When a surface Ir atom (bonded to O and 9 Ir, and to C of the adsorbate; 1.0 Å below the adsorbate-free surface's top heavy atom) beside intact adsorbed COS on 0.25 ML O(fcc)/Ir(111)-(2×2) (at a coverage of 0.98/nm²) is calculated with r2SCAN+rVV10 (remark: at best metastable, as a reacted form is lower), the Ir–O bond length is 2.07 Å, the minimum Ir–Ir bond length is 2.60 Å, the longest Ir–Ir bond length is 2.92 Å and the r(Ir_surf–C_ads) is 2.11 Å.